Simulation summary

formula & space group & system & functional & remark & result \\
\hline
gaseous Sn(nBu)Cl2 & - & name: butyldichlorotin & CCSD(T)//ωB97X-D3(BJ) & not checked against measurements & vertical ionization energy 8.37 eV; adiabatic ionisation potential (AIP) 7.29 eV; EA (vertical) 2.43 eV; electron affinity (adiabatic) 3.15 eV; E(neutral) − E(anion) at the anion's equilibrium geometry 3.55 eV \\
hexagonal lanthanum sesquioxide & P$\bar{3}$m1 & Hf$_\text{La}$, net magnetization 1 μB (q = 0), 0 μB (q = -1), metastable geometry for q = 0 & HSE & one charge is never the lowest (negative U); such values missed their lab check & lattice relaxation energy in charge state 0, starting from the relaxed structure of charge state -1 0.84 eV; Huang–Rhys factor on the q = 0 potential energy surface, starting from the q = -1 structure 26; effective phonon energy at charge 0, 0/-1 configuration coordinate 25 meV; lattice relaxation energy in charge state -1, starting from the relaxed structure of charge state 0 0.67 eV; Huang–Rhys factor on the q = -1 potential energy surface, starting from the q = 0 structure 20; effective phonon energy at charge -1, 0/-1 configuration coordinate 24 meV \\
distorted cubic TaN(100) without adsorbates & - & surface Ta atom (bonded to 5 N, and to 2 C of the adsorbate; 0.6 Å below the adsorbate-free surface's top heavy atom) beside intact adsorbed thiophene, surface concentration Γ = 0.65 nm⁻² & r2SCAN ΔSCF on r2SCAN+rVV10 geometries & its lab check passed, but had no case like this; the thin slab distorts; the surface is metastable, as it has a lower form; the slab is probably too thin, so it may be 0.4 eV off; its calibration, in a metal, may not carry over & Ta 4f7/2 core-level binding energy (CLBE, Fermi-level reference, aligned to one measured peak) 23.93 eV \\
molybdenum hemicarbide & Pbcn & ζ-Fe$_{2}$N-type (a < c < b), shear on the (100) plane in the [001] direction, all other stress components relaxed & r²SCAN & - & change in volume when sheared to 17.5% strain 1.2 %; change in volume when sheared to 19.2% strain 1.5 %; change in volume when sheared to 21% strain 1.7 % \\
cyclo[CH$_{2}$CH$_{2}$CH$_{2}$CH$_{2}$CH$_{2}$CH$_{2}$CHCH]* on Al/Cu-terminated η2 CuAl (001) (cell axes b < c < a) & - & - & detailed balance with unit sticking on optB88-vdW//rev-vdW-DF2 & the same calculation in rev-vdW-DF2 missed its lab check on binding energies & log₁₀ of the desorption rate coefficient in s⁻¹ at 200 °C 2.1; log₁₀ of the desorption rate coefficient in s⁻¹ at 300 °C 4.9; log₁₀ of the desorption rate coefficient in s⁻¹ at 400 °C 6.8 \\
wurtzite GaN & P63mc & interstitial Rh, charge 0, spin 1/2, about C1 symmetry, nucleus: Ga with 4 N at 1.89 to 2.12 Å and 1 Rh at 2.30 Å, 2.3 Å from the atom with the most spin & HSE & - & ⁶⁹Ga quadrupolar coupling constant C$_{Q}$ 41.6 MHz; EFG asymmetry (V$_{xx}$ − V$_{yy}$)/V$_{zz}$ 0.62; net unpaired spin inside the atomic Voronoi polyhedron -0.001 electrons; spin-up minus spin-down s occupation in the atom's PAW sphere -0.004 electrons; PAW-sphere p spin population of the atom -0.004 electrons; d contribution to the site's PAW-sphere spin magnetisation 0.005 electrons \\
(101)-oriented alpha-cristobalite SiO$_{2}$ with 4.9 Q3 Si-OH surface sites per nm² & - & band of the O-H stretch of OH bonded to Hf (the lower in wavenumber of 2 such; one mode per cell) at the reacting site after the step Hf-O-H* + SiMe3(NMe2) → Hf-O-SiMe3* + HNMe2 (earlier: HfCl4 binds at O-H and loses Cl as HCl, then H2O replaces the grafted group's Cl with OH, releasing HCl (three times)), cell area 1.6 nm² & GGA-PBEsol & such values missed their lab check in r2SCAN+rVV10; another conformer than in r2SCAN+rVV10; the product may have lower forms & ν̃_harm 3712 cm-1 \\
OH-terminated amorphous InGaZnO$_{4}$ (6.9 OH nm⁻²) & - & C atom (bonded to 3 C) of intact adsorbed Pt(MeCp)Me3, surface concentration Γ = 0.86 nm⁻² & HSE06 ΔSCF on r2SCAN+rVV10 geometries & not checked against measurements; one small patch, and a learned potential made the glass; the surface is metastable, as it has a lower form; partly dissociated, with a bond stretched by over 18%; a bond of the surface opens & core-level C 1s binding-energy shift (relative to C bonded to 3 C and Pt in gaseous Pt(MeCp)Me3) -1.65 eV \\